Computed values

## amorphous silicon nitride with excess silicon and 13 at.% incorporated H (SiN:H, simulated as Si$_{52}$N$_{56}$H$_{16}$), reaction Si-Si + H2O → Si-OH + H-Si of one molecule with one Si-Si bond, one site selected for a low-lying transition state, d(Si–Si) = 2.26 Å, attacked Si with 3 N and 1 Si neighbors, leaving Si with 3 N and 1 Si, ∠ at the latter = 96°, 109° and 122° from this bond
r2SCAN+rVV10 results
remark: the glass is a bond-switching model; the highest of 2 saddles
calculated transition-state band gap at Γ: 2.45 eV